At the PBEsol level, ordered Ge<sub>1.5</sub>Si<sub>1.5</sub>P<sub>4</sub> (C2, #5) shows a mass density of 3.478 g/cc, an avg. NN distance r<sub>NN</sub> of 2.283 Å, a lattice parameter a of 11.38 Å, a b-axis lattice constant of 8.119 Å, a unit-cell parameter c of 7.753 Å and a lattice angle β of the conventional cell of 132.8 degrees.